Relaxed structures from a DFT study of the reaction AsH2C(CH3)3(g) + CH3* → AsHC(CH3)3* + CH4(g) (exchange with a surface group; the molecule's H atom bonds to the surface group's C atom, and the rest of the molecule stays on the surface) at a surface Al atom on otherwise clean AlSb(110)

They can include metastable forms and reference structures, such as a clean host or a free molecule. Learned potentials proposed many of the starting structures, and made any amorphous part.

A slab (Al30CH16Sb30), relaxed in r2SCAN+rVV10 with the first 24 atoms held:
77
Lattice="13.0637 0 0 0 12.3166 0 0 0 30" pbc="T T F"
H 2.177 3.626 6
H 6.532 3.626 6
H 10.886 3.626 6
H 2.177 9.784 6
H 6.532 9.784 6
H 10.886 9.784 6
H 0 0.912 6.114
H 4.355 0.912 6.114
H 8.709 0.912 6.114
H 0 7.071 6.114
H 4.355 7.071 6.114
H 8.709 7.071 6.114
Al 0 0 7.404
Al 4.355 0 7.404
Al 8.709 0 7.404
Sb 2.177 4.619 7.404
Sb 6.532 4.619 7.404
Sb 10.886 4.619 7.404
Al 0 6.158 7.404
Al 4.355 6.158 7.404
Al 8.709 6.158 7.404
Sb 2.177 10.777 7.404
Sb 6.532 10.777 7.404
Sb 10.886 10.777 7.404
Al 2.18 2.992 9.529
Al 6.531 3.006 9.549
Al 10.885 3 9.549
Al 6.53 9.158 9.546
Al 10.882 9.158 9.544
Sb 0 1.459 9.611
Sb 4.358 1.46 9.609
Sb 8.706 1.468 9.601
Sb 0.003 7.63 9.601
Sb 4.358 7.615 9.618
Sb 8.708 7.619 9.609
Al 2.187 9.161 9.551
Sb 2.185 4.542 11.71
Al 13.057 6.072 11.741
Sb 10.874 10.681 11.75
Sb 6.534 4.522 11.756
Sb 10.881 4.526 11.756
Al 4.373 6.085 11.789
Al 8.702 6.079 11.768
Sb 2.184 10.665 11.772
Sb 6.542 10.671 11.758
Al 0.002 12.212 11.753
Al 4.363 12.216 11.753
Al 8.705 12.241 11.75
Sb 4.394 1.48 13.919
Sb 8.703 1.504 13.911
Sb 13.054 1.479 13.917
Al 2.195 2.965 13.863
Sb 13.058 7.681 13.886
Al 10.886 3.043 14.006
Al 6.541 3.086 14.032
Sb 4.369 7.573 13.987
Sb 8.694 7.628 13.951
Al 2.235 9.173 14.026
Al 6.499 9.178 14.007
Al 10.859 9.2 13.999
Al 8.656 5.586 15.634
Al 12.871 5.69 15.569
Al 0.002 11.753 15.574
Al 4.362 11.759 15.585
Al 8.711 11.783 15.571
Sb 2.224 4.655 15.948
Al 4.562 6.114 16.244
Sb 10.882 10.494 16.35
Sb 6.522 4.296 16.391
Sb 10.84 4.295 16.396
Sb 2.178 10.498 16.363
Sb 6.545 10.498 16.351
H 1.982 3.568 17.236
C 4.374 7.152 17.892
H 3.486 7.789 17.877
H 5.243 7.798 18.049
H 4.299 6.485 18.755

A slab (Al30AsC5H27Sb30), relaxed in r2SCAN+rVV10 with the first 24 atoms held:
93
Lattice="13.0637 0 0 0 12.3166 0 0 0 30" pbc="T T F"
H 2.177 3.626 6
H 6.532 3.626 6
H 10.886 3.626 6
H 2.177 9.784 6
H 6.532 9.784 6
H 10.886 9.784 6
H 0 0.912 6.114
H 4.355 0.912 6.114
H 8.709 0.912 6.114
H 0 7.071 6.114
H 4.355 7.071 6.114
H 8.709 7.071 6.114
Al 0 0 7.404
Al 4.355 0 7.404
Al 8.709 0 7.404
Sb 2.177 4.619 7.404
Sb 6.532 4.619 7.404
Sb 10.886 4.619 7.404
Al 0 6.158 7.404
Al 4.355 6.158 7.404
Al 8.709 6.158 7.404
Sb 2.177 10.777 7.404
Sb 6.532 10.777 7.404
Sb 10.886 10.777 7.404
Al 2.178 2.994 9.531
Al 10.886 3.005 9.55
Al 2.181 9.158 9.549
Al 6.528 9.154 9.542
Al 10.886 9.156 9.543
Sb 4.357 1.459 9.609
Sb 8.708 1.467 9.6
Sb 13.062 1.46 9.608
Al 6.531 3.006 9.551
Sb 0.001 7.622 9.61
Sb 4.354 7.616 9.615
Sb 8.709 7.622 9.609
Sb 6.532 4.537 11.749
Sb 2.183 4.55 11.706
Al 4.361 12.207 11.746
Al 8.703 12.224 11.737
Al 13.062 12.209 11.746
Sb 10.882 4.536 11.752
Al 4.368 6.094 11.789
Al 8.705 6.087 11.772
Al 13.056 6.081 11.767
Sb 2.178 10.66 11.773
Sb 6.538 10.661 11.755
Sb 10.877 10.669 11.755
Sb 4.39 1.491 13.894
Sb 8.69 1.509 13.873
Sb 13.046 1.496 13.894
Al 2.189 2.974 13.855
Sb -0.001 7.631 13.941
Al 10.868 3.045 13.987
Al 6.536 3.092 14.015
Sb 4.364 7.583 13.988
Sb 8.703 7.62 13.973
Al 2.21 9.163 14.026
Al 6.507 9.172 14.006
Al 10.883 9.181 14.004
Al 8.687 11.813 15.544
Al 8.674 5.557 15.643
Al 0.004 11.786 15.554
Al 4.385 11.786 15.565
Sb 2.235 4.635 15.943
Al 12.899 5.839 15.9
Al 4.552 6.092 16.222
Sb 2.191 10.549 16.343
Sb 10.869 10.552 16.323
Sb 6.52 4.287 16.382
Sb 10.845 4.251 16.363
Sb 6.547 10.509 16.351
H 2.111 3.526 17.236
C 4.414 7.164 17.864
H 3.528 7.805 17.871
As 12.961 7.288 17.985
H 5.286 7.816 17.969
H 0.923 8.396 17.954
H 11.723 8.138 18.091
H 4.382 6.512 18.742
H 1.507 5.059 19.27
H 12.038 4.753 19.408
C 0.066 6.591 19.843
H 2.243 6.588 19.774
C 1.418 5.899 19.961
H 11.01 6.084 19.953
C 11.986 5.611 20.08
H 0.776 8.502 20.614
H 12.083 8.296 20.71
C 13.041 7.78 20.793
H 1.531 5.508 20.977
H 12.045 5.239 21.108
H 0.076 7.419 21.822

A slab (Al30AsC5H27Sb30), relaxed in r2SCAN+rVV10 with the first 24 atoms held:
93
Lattice="13.0637 0 0 0 12.3166 0 0 0 30" pbc="T T F"
H 2.177 3.626 6
H 6.532 3.626 6
H 10.886 3.626 6
H 2.177 9.784 6
H 6.532 9.784 6
H 10.886 9.784 6
H 0 0.912 6.114
H 4.355 0.912 6.114
H 8.709 0.912 6.114
H 0 7.071 6.114
H 4.355 7.071 6.114
H 8.709 7.071 6.114
Al 0 0 7.404
Al 4.355 0 7.404
Al 8.709 0 7.404
Sb 2.177 4.619 7.404
Sb 6.532 4.619 7.404
Sb 10.886 4.619 7.404
Al 0 6.158 7.404
Al 4.355 6.158 7.404
Al 8.709 6.158 7.404
Sb 2.177 10.777 7.404
Sb 6.532 10.777 7.404
Sb 10.886 10.777 7.404
Al 2.182 2.99 9.529
Al 6.527 3.003 9.547
Al 10.886 2.998 9.547
Al 6.531 9.159 9.547
Al 10.882 9.161 9.546
Sb 0 1.46 9.61
Sb 4.358 1.455 9.612
Sb 8.706 1.468 9.603
Sb 0.001 7.63 9.6
Sb 4.358 7.615 9.619
Sb 8.71 7.62 9.607
Al 2.187 9.161 9.551
Sb 2.186 4.539 11.711
Al 13.056 6.067 11.736
Sb 10.873 10.691 11.748
Sb 6.532 4.521 11.753
Sb 10.884 4.518 11.758
Al 4.371 6.084 11.79
Al 8.706 6.07 11.758
Sb 2.182 10.672 11.765
Sb 6.541 10.672 11.756
Al 0.001 12.219 11.757
Al 4.364 12.216 11.76
Al 8.7 12.245 11.757
Sb 4.396 1.446 13.927
Sb 8.694 1.498 13.929
Sb 13.061 1.478 13.93
Al 2.215 2.954 13.86
Sb 8.698 7.628 13.93
Sb 13.06 7.689 13.869
Al 10.883 3.03 14.004
Al 6.52 3.075 14.022
Sb 4.366 7.585 13.979
Al 2.233 9.188 14.018
Al 6.507 9.18 14.001
Al 10.859 9.202 13.988
Al 8.677 5.6 15.616
Al 12.864 5.707 15.552
Al 0.005 11.742 15.58
Al 8.7 11.759 15.577
Sb 2.217 4.672 15.935
Al 4.366 11.948 15.87
Al 4.554 6.137 16.235
Sb 2.176 10.489 16.346
Sb 6.545 10.469 16.335
Sb 10.882 10.484 16.346
Sb 6.529 4.332 16.367
Sb 10.847 4.299 16.394
H 1.941 3.6 17.235
C 4.373 7.166 17.896
H 3.497 7.819 17.879
As 4.58 1.079 17.977
H 3.973 2.457 18.011
H 5.255 7.795 18.053
H 6.006 1.471 18.243
H 4.284 6.495 18.756
H 2.032 12.152 19.013
H 4.069 10.614 19.11
H 2.118 1.468 19.703
C 2.486 0.444 19.798
C 4.009 0.382 19.755
H 5.591 11.194 19.802
C 4.503 11.26 19.876
H 4.304 2.308 20.734
H 2.141 0.052 20.76
H 5.711 1.236 20.815
C 4.62 1.268 20.834
H 4.208 10.864 20.853
H 4.291 0.911 21.816

A slab (Al30AsC5H27Sb30), relaxed in r2SCAN+rVV10 with the first 24 atoms held:
93
Lattice="13.0637 0 0 0 12.3166 0 0 0 30" pbc="T T F"
H 2.177 3.626 6
H 6.532 3.626 6
H 10.886 3.626 6
H 2.177 9.784 6
H 6.532 9.784 6
H 10.886 9.784 6
H 0 0.912 6.114
H 4.355 0.912 6.114
H 8.709 0.912 6.114
H 0 7.071 6.114
H 4.355 7.071 6.114
H 8.709 7.071 6.114
Al 0 0 7.404
Al 4.355 0 7.404
Al 8.709 0 7.404
Sb 2.177 4.619 7.404
Sb 6.532 4.619 7.404
Sb 10.886 4.619 7.404
Al 0 6.158 7.404
Al 4.355 6.158 7.404
Al 8.709 6.158 7.404
Sb 2.177 10.777 7.404
Sb 6.532 10.777 7.404
Sb 10.886 10.777 7.404
Al 2.183 2.984 9.52
Al 10.89 2.996 9.545
Al 6.528 9.156 9.537
Al 10.88 9.161 9.546
Sb 4.356 1.449 9.624
Sb 0.001 1.456 9.61
Sb 8.704 1.475 9.6
Al 6.522 3.004 9.55
Sb 0.003 7.633 9.598
Sb 4.356 7.613 9.62
Sb 8.708 7.617 9.608
Al 2.189 9.166 9.559
Sb 2.187 4.53 11.697
Al 0 6.07 11.734
Sb 6.536 10.683 11.731
Sb 10.863 10.7 11.74
Sb 6.529 4.514 11.764
Sb 10.894 4.513 11.757
Al 4.366 6.079 11.789
Al 8.711 6.054 11.751
Sb 2.181 10.677 11.781
Al 4.36 12.227 11.794
Al 13.061 12.218 11.76
Al 8.695 12.254 11.753
Al 2.212 2.951 13.849
Sb 13.054 7.721 13.847
Sb 8.691 1.496 13.935
Sb 13.061 1.474 13.935
Sb 8.702 7.615 13.913
Al 6.51 9.157 13.936
Sb 4.394 1.437 13.993
Al 10.882 3.028 14.007
Al 6.515 3.071 14.041
Sb 4.355 7.586 13.973
Al 2.234 9.207 14.049
Al 10.848 9.213 13.976
Al 12.834 5.737 15.512
Al 8.66 5.606 15.622
Al 0.029 11.744 15.596
Al 8.724 11.737 15.559
Sb 2.18 4.705 15.878
Al 4.389 11.911 15.927
Al 4.53 6.137 16.231
Sb 6.584 10.405 16.275
Sb 10.903 10.476 16.343
Sb 6.512 4.341 16.382
Sb 10.84 4.315 16.387
Sb 2.184 10.486 16.404
H 1.824 3.638 17.151
C 4.335 7.141 17.904
H 3.471 7.81 17.884
H 6.271 1.508 18.011
H 5.224 7.749 18.093
As 5.034 0.672 18.219
H 2.585 2.479 18.643
H 4.037 3.489 18.72
H 4.214 6.455 18.749
H 5.673 11.852 18.97
C 3.409 2.793 19.284
H 2.5 0.221 19.766
C 4.195 1.595 19.787
H 2.983 3.337 20.133
H 5.974 2.758 20.253
C 3.272 0.578 20.451
C 5.316 2.026 20.725
H 3.823 12.03 20.825
H 5.92 1.178 21.056
H 2.771 1.051 21.302
H 4.877 2.491 21.614

A slab (Al30AsC4H23Sb30), relaxed in r2SCAN+rVV10 with the first 24 atoms held:
88
Lattice="13.0637 0 0 0 12.3166 0 0 0 30" pbc="T T F"
H 2.177 3.626 6
H 6.532 3.626 6
H 10.886 3.626 6
H 2.177 9.784 6
H 6.532 9.784 6
H 10.886 9.784 6
H 0 0.912 6.114
H 4.355 0.912 6.114
H 8.709 0.912 6.114
H 0 7.071 6.114
H 4.355 7.071 6.114
H 8.709 7.071 6.114
Al 0 0 7.404
Al 4.355 0 7.404
Al 8.709 0 7.404
Sb 2.177 4.619 7.404
Sb 6.532 4.619 7.404
Sb 10.886 4.619 7.404
Al 0 6.158 7.404
Al 4.355 6.158 7.404
Al 8.709 6.158 7.404
Sb 2.177 10.777 7.404
Sb 6.532 10.777 7.404
Sb 10.886 10.777 7.404
Al 2.176 2.992 9.531
Al 6.532 3 9.549
Al 10.889 3.002 9.545
Al 6.535 9.16 9.546
Al 10.888 9.16 9.548
Sb 4.355 1.459 9.61
Sb 8.711 1.467 9.602
Sb 13.062 1.457 9.612
Sb 4.352 7.63 9.601
Sb 8.71 7.621 9.608
Sb 13.062 7.618 9.614
Al 2.168 9.162 9.551
Sb 2.169 4.538 11.713
Sb 10.89 4.523 11.747
Al 4.359 6.072 11.742
Sb 6.544 10.683 11.75
Sb 6.537 4.532 11.755
Al 8.719 6.079 11.764
Al 13.049 6.085 11.781
Sb 2.174 10.664 11.774
Sb 10.877 10.669 11.764
Al 4.354 12.215 11.754
Al 8.714 12.241 11.753
Al 13.056 12.213 11.758
Sb 4.37 1.487 13.915
Sb 8.717 1.512 13.91
Sb 13.027 1.458 13.936
Al 2.156 2.957 13.868
Sb 8.721 7.63 13.946
Sb 4.36 7.68 13.886
Al 6.535 3.051 14.001
Al 10.889 3.08 14.014
Sb 13.05 7.571 13.976
Al 2.121 9.174 14.032
Al 6.558 9.204 14
Al 10.917 9.178 14.016
Al 8.743 5.591 15.626
Al 4.534 5.698 15.581
Al 4.352 11.749 15.557
Al 13.059 11.728 15.605
Al 8.711 11.781 15.557
Sb 2.111 4.66 15.95
Al 12.853 6.122 16.238
Sb 6.538 10.502 16.346
Sb 6.567 4.296 16.4
Sb 10.886 4.3 16.374
Sb 2.192 10.481 16.377
Sb 10.86 10.485 16.366
H 2.331 3.593 17.259
As 0.087 7.738 18.086
H 1.447 7.172 18.477
H 10.348 6.494 18.553
H 12.236 4.857 19.12
H 10.4 8.153 19.17
C 10.664 7.117 19.394
C 12.155 6.964 19.673
C 12.514 5.511 19.949
H 0.52 5.392 20.135
H 10.088 6.803 20.272
H 12.302 8.883 20.696
H 11.978 5.16 20.839
C 12.551 7.833 20.865
H 0.557 7.768 21.072
H 12.015 7.498 21.76
